Computed values

We ran DFT-r2SCAN on an O atom (bonded to 2 In and 2 Ga; 3.14 Å from the defect) at interstitial H (charge -1; as a hydroxyl; nearest metals In at 2.6 Å, In at 2.7 Å, Ga at 2.8 Å, In at 2.8 Å and In at 3.0 Å) in InGaZnO$_{4}$ quenched into the amorphous state at 270 K ps⁻¹ (remark: such values missed their lab check; a learned potential made the glass; metals trap two of the electrons, and in HSE06 such forms are almost never as stable as charge +1; includes a lasting rearrangement of the glass) and found that its electric quadrupole coupling constant C_Q of the O-17 nucleus is 2.07 MHz and its asymmetry parameter of the nuclear quadrupole interaction is 0.40.